First-principles data

WRe2S6, sheet | PBE | work function φ 4.0 eV
GeSSe [P3m1], sheet, 4 layers | r2SCAN (remark: doubtful) | work function φ 5.5 eV
Ba3Al2Si2 [Immm], (010) surface, 10.0 Å film | r2SCAN | work function φ 2.8 eV
TaNbC2 [C2/m], (010) surface, 6.3 Å film | r2SCAN | work function φ 4.0 eV
Ta2Si(101) [I4/mcm], 9.7 Å film | PBEsol | work function φ 4.1 eV
GaSbSe2Te [R3m], nanosheet, 3 layers | PBE+D3(BJ) (remark: doubtful) | work function φ 5.2 eV
ordered W0.6Mo0.4(010) [Fmmm], 9.0 Å film | PW91 | work function φ 4.8 eV
CuSnO2 [P4mm], nanosheet, 3 layers | rev-vdW-DF2 (remark: doubtful) | work function φ 5.4 eV